DFT results

- TaNb (P2₁/m, No. 11): PBEsol+DMFT maximum dynamically screened moment of a d shell in the paramagnetic state 0.136 μB, maximum instantaneous local moment of a d shell 1.735 μB, quasiparticle mass renormalisation 1.054
- BaFeRhP₂ (I-4m2, No. 119): PBEsol+DMFT maximum dynamically screened moment of a d shell in the paramagnetic state 0.208 μB, maximum instantaneous local moment of a d shell 1.754 μB, quasiparticle mass renormalisation 1.215